Computed values

Compound; Symmetry; Method; Electron effective mass mn* (density of states) [m0]; Effective DOS Nc (T = 300 K) [per cm³]; Spacing of the two lowest conduction bands in the spin channel of the CBM [eV]; mh [m0]; Valence band DOS mass [m0]; Effective DOS Nv (T = 300 K) [per cm³]
K2NaRuF6; P21/c, #14; r2SCAN; 39; 6.1e+21; 0.00; 20; 14; 1.3e+21